Calculated properties

Task: estimate the PBEsol result for Ti₄Co₂Al₃Ga₃ [I4/mmm, tetragonal].
Answer: formation energy referenced to the P4/mmm phases of Ti₂CoAl₃ and Ti₂CoGa₃ -3.549 meV/atom, Voigt-Reuss-Hill Poisson ratio ν_VRH 0.255, longitudinal wave speed cL in a polycrystal 6.506 km/s, polycrystalline transverse sound velocity 3.734 km/s and Debye temperature derived from elastic moduli 511.7 K